Simulation summary

ordered Hf0.75Zr0.25S2 (R-3m) | r2SCAN+rVV10 | avg. Bader charge (Hf): 2.24 e | avg. Bader charge (Zr): 2.20 e | avg. Bader charge (S): -1.12 e
K5SbO4Br2 (Amm2) | r2SCAN+rVV10 | enthalpy of formation: -1.77 eV atom⁻¹
ScMnNi (Imma) | DFT (r2SCAN) | L*: 79 | CIELAB a*: 2 | b* value: 4 | metric chroma C*_ab: 4
Ru2Rh3 (C2/m) | DFT (r2SCAN) | absorption cross section per particle volume (C_abs/V) for a small sphere immersed in water, 400 to 700 nm: 5.6 μm²/μm³ | absorption cross section per particle volume (C_abs/V) for a small sphere immersed in water, 700 to 1350 nm: 1.5 μm²/μm³